Computed values

Compound, Symmetry, Case, Functional, Remark, Result
LiBiS2, No. 166, -, "r2SCAN, of the electrons alone, at long wavelengths", -, birefringence 0.571; refractive index 2.944
Gd2GeO5, No. 14, -, r2SCAN, without scattering by spins, lattice thermal conductivity along a at 300 K by the Boltzmann equation in r2SCAN 1.72 W/(m K); lattice thermal conductivity along b at 300 K by the Boltzmann equation in r2SCAN 2.40 W/(m K); lattice thermal conductivity along c at 300 K by the Boltzmann equation in r2SCAN 2.47 W/(m K); mean lattice thermal conductivity with one isotope of each element at 300 K by the Boltzmann equation in r2SCAN 2.14 W/(m K); lattice thermal conductivity in its best direction at 300 K by the Boltzmann equation in r2SCAN 2.54 W/(m K)
Rb2Te2, No. 55, -, HSE06, -, computed band gap 1.0 eV
MgAlRhO4, No. 74, "temperature: 300, grain: 20", "Boltzmann equation in PET-MAD, on a structure that the potential relaxed and DFT didn't", -, "mean lattice thermal conductivity at 300 K by the Boltzmann equation in a learned potential 51.57 W/(m K); lattice thermal conductivity in its best direction at 300 K by the Boltzmann equation in a learned potential 62.16 W/(m K); lattice thermal conductivity in its worst direction at 300 K by the Boltzmann equation in a learned potential 43.65 W/(m K); ratio of the best direction's lattice thermal conductivity to the worst's at 300 K by the Boltzmann equation in a learned potential 1.42; mean lattice thermal conductivity with one isotope of each element at 300 K by the Boltzmann equation in a learned potential 52.33 W/(m K); mean width of the phonons, as a share of their frequency, at 300 K by the Boltzmann equation in a learned potential 0.45 %"
LaMgIO6, No. 163, -, HSE06, -, net magnetic moment 0.0 μB per atom
SrLaNiO4, No. 107, "wavelength: 555, thickness: 200", "r2SCAN, for the best-conducting or the mean polarisation", above a zero of ε1 at 0.44 eV that is too damped to count, energy of the lowest plasmon for the best-conducting or the mean polarisation 22.87 eV
K2FeAlO4, No. 82, -, HSE06, -, "highest vibration at Γ, without the longitudinal shift, in HSE06 819 cm⁻¹; strength of the strongest infrared line in HSE06 1982 km/mol per formula unit; strength per volume of all the infrared lines in HSE06 39.02 km/mol per Å³; share of the strongest infrared line in the strength of all, in HSE06 42 %; frequency of the strongest infrared line in HSE06 743 cm⁻¹"
BiIn2GaO5, No. 187, -, r2SCAN, -, least plasma energy over polarisations 1.01 eV; ratio of the second-greatest to the greatest of the three principal plasma energies 1; share of sunlight that a flat surface absorbs 50 %; transmittance of daylight through a film 10 nm thick 76 %; plasmonic quality −ε1/ε2 at 633 nm 0.00; reflectance at 633 nm 47 %
Mg3VO4, No. 166, -, Boltzmann equation in r2SCAN+U, without scattering by spins, ratio of the best direction's lattice thermal conductivity to the worst's at 300 K by the Boltzmann equation in r2SCAN+U 1.53; lattice thermal conductivity in its worst direction at 300 K by the Boltzmann equation in r2SCAN+U 21.30 W/(m K); mean lattice thermal conductivity in r2SCAN+U at 300 K 28.8 W/(m K)
Li3Al4AsS6, No. 146, -, r2SCAN, -, formation energy -1.3 eV per atom
NaCuSeF, P4/nmm, -, r2SCAN+rVV10, -, width of the clear window above the lowest plasmon 0.16 eV; width of the hyperbolic range of photon energy 0.77 eV; chroma C* 24; lightness L* 60; redness a* 2; yellowness b* 24
BaLa7Y7HfO24, P1, -, r2SCAN, -, density 6.26 g/cm³; energy above competing phases 27 meV/atom; cohesive energy 7.06 eV/atom
Fe7Si6, No. 148, -, r2SCAN, the magnetic order is undecided, largest atomic moment 3.01 μB; magnetisation 0.19 T; size of the spin polarisation at Fermi level 16 %; lead of parallel spins over the best other order -4 meV per magnetic atom
Pb3Sb4O9, No. 146, (02-21) face, r2SCAN, -, surface energy 0.3 J/m²
GeAs2Te4, R-3m, -, r2SCAN+D4, -, volume 28 Å³ per atom
Al2S3, No. 44, temperature: 300, Boltzmann equation in r2SCAN, -, "mean lattice thermal conductivity in r2SCAN at 300 K 18.4 W/(m K); lattice thermal conductivity in its worst direction at 300 K by the Boltzmann equation in r2SCAN 12.01 W/(m K); ratio of the best direction's lattice thermal conductivity to the worst's at 300 K by the Boltzmann equation in r2SCAN 2.39; mean width of the phonons, as a share of their frequency, at 300 K by the Boltzmann equation in r2SCAN 0.72 %; share of the lattice thermal conductivity that is tunnelling between modes at 300 K by the Boltzmann equation in r2SCAN 0.50 %"